DFT results

Task: estimate the r2SCAN+D3(BJ) result for PtNb2Te6 (C2/m).
Answer: Nb-site bond length averaged over the 8 nearest neighbours 2.887 Å

Task: estimate the r²SCAN result for WNb4 (C2/m).
Answer: Nb-site bond length averaged over the 8 nearest neighbours 2.835 Å